Calculated properties

Task: estimate the B2GP-PLYP-D3(BJ)//ωB97X-D3(BJ) result for the gas-phase dissociative ionization e⁻ + Mo(O)MeCl → Mo(O)Me + Cl⁺ + 2 e⁻ (remark: not checked against measurements).
Answer: minimum energy thermochemically required for the reaction at 0 K 17.59 eV

Q: What does PBE0-D3(BJ)//ωB97X-D3(BJ) give for gaseous SF5Cl (name: chloropentafluorosulfur) (remark: not checked against measurements)?
A: The VIE is 12.59 eV, the vertical first electron affinity is 0.87 eV and the E(neutral) − E(anion) at the anion's equilibrium geometry is 4.36 eV.

Q: What does RPBE ΔSCF on r²SCAN+rVV10 geometries give for a Cl atom (bonded to Si, and to Ti of the surface; one of 2 alike) of intact adsorbed SiCl4 on clean C54-TiSi2(001) (surface coverage 0.64 nm⁻²) (remark: its lab check passed, but had no case like this; the thin slab distorts; the surface is metastable, as it has a lower form; at best metastable, as a reacted form is lower)?
A: The BE(Cl 2p3/2) relative to the Fermi edge with single-line experimental calibration is 200.86 eV.

Task: estimate the ωB97M-V//ωB97X-D3(BJ) result for gaseous AlBr2(CO) (name: dibromo(carbonyl)aluminium) (remark: not checked against measurements).
Answer: first adiabatic ionization energy 6.86 eV

Q: What does LAK + Boltzmann transport with a constant mean free path give for MgNi2P in Pnma (r2SCAN-optimized geometry, lattice parameters a > b > c) (remark: not checked against measurements)?
A: The orbital MR (B ⊥ I, Bλ = 100 T nm, three-axis average) is 4.1 %, the orbital MR (B ⊥ I, Bλ = 1000 T nm, three-axis average) is 85 %, the three-axis-averaged longitudinal orbital magnetoresistance at Bλ = 100 T·nm is 1.6 % and the three-axis-averaged longitudinal orbital magnetoresistance at Bλ = 1000 T·nm is 25 %.

Task: estimate the transition-state theory on rev-vdW-DF2//r²SCAN+rVV10 result for the reaction [C6H5S]* + MoCl5 → Cl* + [C6H5S]MoCl4 at a full inhibitor layer of benzenethiol (bound by PhSH + OH* → C6H5S* + H2O; 2.7 per nm²) on a-Al2O3 (7.2 OH/nm²) (1.11 nm² periodic slab, gas held at 10 Pa) (remark: not checked against measurements; a higher saddle may lie on the way; a lower path may exist; from a constrained structure, not a true saddle; in the adsorbed product the ligand only bridges to the surface; one patch of a glass that a learned potential made; the slab has a lower form; the top may be a constrained point on the way into the layer; with estimated vibrations).
Answer: log k_b (base 10, backward reaction, s⁻¹) at 400 °C 7.0

Q: What does harmonic transition-state theory on optB88-vdW//rev-vdW-DF2 give for the reaction ScCl* → Sc* + Cl* on Sc/Si-terminated ScSi(010) (axes c < a < b) (remark: the same calculation in rev-vdW-DF2 missed its lab check on barriers; the program warned about an electronic state)?
A: The log₁₀ of the forward rate constant k_f (s⁻¹) at 200 °C is 4.8, the log₁₀ of the forward rate constant k_f (s⁻¹) at 300 °C is 6.2, the log₁₀ of the forward rate constant k_f (s⁻¹) at 400 °C is 7.2 and the log₁₀(k_−1/s⁻¹), reverse step, per site with θ = 1 for each reacting adsorbate, T = 300 °C is 11.2.

Q: What does B3LYP-D4/C-PCM give for the aqueous cleavage of the Si-C bond of SiF-CH2 at a corner of the cage Si4(CH2)6, whose other corners bear H (a cluster model of SiC) by water (+3 explicit H2O, pure H2O, associative) (remark: this method missed its lab check)?
A: The G(top) − G(bottom) at 25 °C for the two points that set the ωB97M-V barrier is 207.4 kJ/mol.

Task: estimate the HISS result for the •Ga≡N3 defect near the SiO2/GaN(1-100) interface (depth in GaN = 0.6 Å, relative to interface 1) (remark: one site in one model; one charge is only metastable; the same calculation in HSE06 failed its lab check on Si and SiC).
Answer: (0/-1) charge transition level above the VBM of GaN 4.31 eV

Task: estimate the r²SCAN+rVV10 result for a 4-atom Mo cluster on hydroxylated monoclinic HfO2(-111), with 2.3 terminal OH and 2.3 bridging OH per nm² (lowest form found, unreacted with the surface) (remark: this method missed its lab check; may include a change of the surface itself; rests on an intact structure that is metastable against reacting with the surface).
Answer: energy cost of splitting off one atom as an isolated adatom 2.79 eV

Task: estimate the transition-state theory with Eckart tunneling on r²SCAN-D4//ωB97X-D3(BJ) result for the addition MoO2Cl2(g) + SiH2Cl2(g) → MoO(SiH2ClO)Cl3(g) (remark: not checked against measurements; may be far slower at low pressure).
Answer: common logarithm of the high-pressure limiting rate coefficient in cm³ molecule⁻¹ s⁻¹ at 100 °C -24.8, common logarithm of the high-pressure limiting rate coefficient in cm³ molecule⁻¹ s⁻¹ at 200 °C -22.8, common logarithm of the high-pressure limiting rate coefficient in cm³ molecule⁻¹ s⁻¹ at 300 °C -21.4 and common logarithm of the high-pressure limiting rate coefficient in cm³ molecule⁻¹ s⁻¹ at 400 °C -20.5

Task: estimate the PBE0-D3(BJ) result for the gas-phase reaction MoF5Cl → MoF5 + Cl.
Answer: d(Mo-Cl) to the leaving ligand in the reactant 2.246 Å, total Wiberg-Mayer bond order to the leaving ligand 1.03, inverse compliance constant of the breaking bond 272 N/m, net Bader charge on the leaving group in the reactant -0.38 e and vertical electronic dissociation energy (unrelaxed fragments) 312 kJ/mol